DFT results

GGA-PBEsol predicts that CsNaCdSe2 [No. 119] (keeping the CsNaCdS2 lattice) has a mean distance to the nearest neighbour of 2.900 Å and a mean distance from the Se site to its 4 nearest neighbours of 2.714 Å.
HSE predicts that PdP2O6 [No. 53] (uniaxial [100] strain of +3%, laterally clamped) has a mean distance to the nearest neighbour of 1.572 Å, a shortest distance from O to its first shell of neighbours of 1.492 Å and a longest distance from O to its first shell of neighbours of 1.593 Å.
HSE predicts that Ca2SnO4 [No. 55] ((001) plane strained biaxially by +3%, remaining dimensions unchanged) has a mean distance to the nearest neighbour of 2.178 Å, a shortest distance from Ca to its first shell of neighbours of 2.391 Å and a longest distance from Ca to its first shell of neighbours of 2.844 Å.
r²SCAN gives GaBP2 [R3m] (+3% biaxial strain in the (0001) plane, other dimensions held) a mean distance to the nearest neighbour of 2.104 Å, a shortest distance from B to its first shell of neighbours of 1.970 Å and a longest distance from B to its first shell of neighbours of 2.188 Å.
r²SCAN predicts that WIn2AsO8 [No. 65] (keeping the WIn2SbO8 lattice) has a mean distance to the nearest neighbour of 1.969 Å and a mean distance from the As site to its 6 nearest neighbours of 1.998 Å.
r²SCAN+rVV10 predicts that SnW4S3Se7 [No. 156] (keeping the SnPt4S3Se7 lattice) has a mean distance to the nearest neighbour of 2.559 Å and a mean distance from the W site to its 6 nearest neighbours of 2.550 Å.
r²SCAN gives HfN [No. 194] (keeping the NbN lattice) a mean distance to the nearest neighbour of 2.210 Å and a mean distance from the Hf site to its 6 nearest neighbours of 2.210 Å.
r²SCAN predicts that Pt4AuCuSn2 [No. 38] (keeping the Ni4AuCuSn2 lattice) has a mean distance to the nearest neighbour of 2.618 Å and a mean distance from the Pt site to its 12 nearest neighbours of 2.699 Å.
r²SCAN predicts that LiSr2CuO4 [No. 123] (keeping the LiSr2AgO4 lattice) has a mean distance to the nearest neighbour of 2.114 Å and a mean distance from the Cu site to its 4 nearest neighbours of 1.896 Å.
r²SCAN gives ordered Ge0.125Si0.875 [No. 8] (keeping the SnSi7 lattice) a mean distance to the nearest neighbour of 2.405 Å and a mean distance from the Ge site to its 4 nearest neighbours of 2.442 Å.
r²SCAN gives Au3In [Pmmn] (-3% uniaxial strain along [001], other dimensions held) a mean distance to the nearest neighbour of 2.895 Å, a shortest distance from Au to its first shell of neighbours of 2.893 Å and a longest distance from Au to its first shell of neighbours of 3.022 Å.
r²SCAN predicts that BaSrCa2Li [No. 123] (keeping the BaSrCa2Cu lattice) has a mean distance to the nearest neighbour of 3.213 Å and a mean distance from the Li site to its 6 nearest neighbours of 2.979 Å.
r²SCAN predicts that BaCaMg [No. 107] ((110) plane strained biaxially by +2%, remaining dimensions unchanged) has a mean distance to the nearest neighbour of 3.566 Å, a shortest distance from Ba to its first shell of neighbours of 3.805 Å and a longest distance from Ba to its first shell of neighbours of 4.418 Å.
r²SCAN predicts that TiIrAuCu [No. 47] (keeping the TiIrRhCu lattice) has a mean distance to the nearest neighbour of 2.634 Å and a mean distance from the Au site to its 12 nearest neighbours of 2.682 Å.
r²SCAN gives Ag2HgGeS2Te2 [No. 5] (uniaxial [010] strain of -4.5%, laterally clamped) a mean distance to the nearest neighbour of 2.438 Å, a shortest distance from Te to its first shell of neighbours of 2.596 Å and a longest distance from Te to its first shell of neighbours of 2.846 Å.
r²SCAN gives AgMnO2 [No. 12] ((100) plane strained biaxially by +2%, remaining dimensions unchanged) (remark: not the ground state) a mean distance to the nearest neighbour of 1.996 Å, a shortest distance from O to its first shell of neighbours of 1.952 Å and a longest distance from O to its first shell of neighbours of 2.293 Å.
r²SCAN+rVV10 gives Ca3Tl3SeS2Cl3 [No. 8] (uniaxial [100] strain of +2%, laterally clamped) a mean distance to the nearest neighbour of 2.853 Å, a shortest distance from Se to its first shell of neighbours of 2.920 Å and a longest distance from Se to its first shell of neighbours of 3.067 Å.
HSE gives AlN [No. 216] (shear strain of +1.2% between the [001] and [110] directions) a mean distance to the nearest neighbour of 1.885 Å, a shortest distance from N to its first shell of neighbours of 1.885 Å and a longest distance from N to its first shell of neighbours of 1.895 Å.
GGA-PBEsol predicts that CsLi2As [No. 59] (keeping the CsLi2Sb lattice) has a mean distance to the nearest neighbour of 2.880 Å and a mean distance from the As site to its 6 nearest neighbours of 2.723 Å.
GGA-PBEsol predicts that ordered Ti0.5Zr0.5 [No. 11] (keeping the TiTa lattice) has a mean distance to the nearest neighbour of 2.735 Å and a mean distance from the Zr site to its 14 nearest neighbours of 3.013 Å.
r²SCAN gives Y3GaAlN5 [No. 160] (keeping the In3GaAlN5 lattice) a mean distance to the nearest neighbour of 2.009 Å and a mean distance from the Y site to its 4 nearest neighbours of 2.149 Å.
r²SCAN predicts that Hf2Ru [No. 139] (keeping the Ti2Ru lattice) has a mean distance to the nearest neighbour of 2.646 Å and a mean distance from the Hf site to its 14 nearest neighbours of 2.892 Å.
r²SCAN gives CaAl3Zn [No. 107] (keeping the CaMg3Zn lattice) a mean distance to the nearest neighbour of 2.882 Å and a mean distance from the Al site to its first shell of neighbours of 2.924 Å.
r²SCAN gives HfTa2Zr3N6 [No. 187] (keeping the HfTa2Nb3N6 lattice) a mean distance to the nearest neighbour of 2.197 Å and a mean distance from the Zr site to its 6 nearest neighbours of 2.239 Å.
r²SCAN gives Ta2HfC2Si [I4mm] (on the lattice of Ta2NbC2Si) a mean distance to the nearest neighbour of 2.258 Å and a mean distance from the Hf site to its 5 nearest neighbours of 2.207 Å.
r²SCAN predicts that Lu2YAlO6 [No. 148] (keeping the La2YAlO6 lattice) has a mean distance to the nearest neighbour of 2.061 Å and a mean distance from the Lu site to its 6 nearest neighbours of 2.292 Å.
HSE predicts that Be2SnGeAs4 [I-4] (+2% biaxial strain in the (001) plane, other dimensions held) has a mean distance to the nearest neighbour of 2.357 Å, a shortest distance from Sn to its first shell of neighbours of 2.615 Å and a longest distance from Sn to its first shell of neighbours of 2.615 Å.
r²SCAN predicts that Pb4ZnCuO6 [No. 12] (keeping the Ba4ZnCuO6 lattice) has a mean distance to the nearest neighbour of 2.052 Å and a mean distance from the Pb site to its 7 nearest neighbours of 2.777 Å.
r²SCAN gives V4CrFe [No. 123] ((001) plane strained biaxially by +2%, remaining dimensions unchanged) a mean distance to the nearest neighbour of 2.525 Å, a shortest distance from Fe to its first shell of neighbours of 2.523 Å and a longest distance from Fe to its first shell of neighbours of 2.523 Å.
GGA-PBEsol gives SrCuBiTe3 [No. 11] (keeping the BaCuBiTe3 lattice) a mean distance to the nearest neighbour of 2.923 Å and a mean distance from the Sr site to its 10 nearest neighbours of 3.511 Å.
r²SCAN predicts that InGaB2N4 [No. 38] (uniaxial [010] strain of +3.6%, laterally clamped) has a mean distance to the nearest neighbour of 1.744 Å, a shortest distance from B to its first shell of neighbours of 1.588 Å and a longest distance from B to its first shell of neighbours of 1.888 Å.
HSE predicts that Mg2ZnS3 [Cc] (on the lattice of Mg2ZnSe3) has a mean distance to the nearest neighbour of 2.504 Å and a mean distance from the S site to its 4 nearest neighbours of 2.543 Å.